First-principles data

At the r2SCAN meta-GGA level, BaCa2Zn (space group Immm) shows a quadrupole coupling size (Ca) of 1.56 MHz, a highest NQR line (Ca) of 0.335 MHz, a field gradient Vzz (Zn) of 1.28 ×10²¹ V/m², a field gradient's asymmetry (Zn) of 0.36, a quadrupole coupling size (Zn) of 3.78 MHz and a highest NQR line (Zn) of 1.11 MHz. At the r2SCAN+U level, CsCoO2 (space group Cmce) shows a hole mass (along a) of 2.8 m_e and a hole mass (along c) of 9.3 m_e.